Simulation summary

MoW2N3 (space group P-62c), +2% biaxial strain in the (11-20) plane by GGA-PBEsol -> density of states within about 0.4 eV of the Fermi energy 0.453 states/eV per atom, average of the two in-plane principal stresses (tension taken as positive) 10.69 GPa
rhombohedral ordered GeS$_{0.5}$Se$_{0.5}$ (space group R-3m, No. 166) by optB88-vdW -> volume per atom 21.8 A^3/atom